* La2CCl in R-3m: r2SCAN formation energy per atom -1.26 eV per atom
* ZnGeTeO6 in P-31c: r2SCAN formation energy per atom -1.43 eV per atom
* HgGaSCl in P3m1: r2SCAN+rVV10 formation energy per atom -0.76 eV per atom
* Zn2Ti2SnO7 in Cmcm: r2SCAN formation energy per atom -2.34 eV per atom
* La2TiS5 in Pnma: r2SCAN formation energy per atom -2.12 eV per atom
* NaHgAs in Fddd: r2SCAN+rVV10 formation energy per atom -0.32 eV per atom
* CsSb2 in C2/m: r2SCAN+rVV10 formation energy per atom -0.45 eV per atom
* Gd2Ni2In in Cmmm: r2SCAN formation energy per atom -0.48 eV per atom
* Rb3LaTm2S6 in C2/m: r2SCAN+rVV10 formation energy per atom -2.17 eV per atom
* Ta2Pd3Pt4 in C2/m: r2SCAN formation energy per atom -0.62 eV per atom
* Sr2AgZn in P2_1/m: r2SCAN formation energy per atom -0.24 eV per atom
* La2GeSb in Cmcm: r2SCAN+rVV10 formation energy per atom -1.17 eV per atom
* CaMg2TeO6 in R3: r2SCAN formation energy per atom -2.39 eV per atom
* TiTa in P4/nmm: r2SCAN formation energy per atom 0.07 eV per atom
* Cs2USeBr5 in I4mm: r2SCAN+U formation energy per atom -1.71 eV per atom
* CsFe2Cl8 in C2/m: r2SCAN+U+rVV10 formation energy per atom -1.13 eV per atom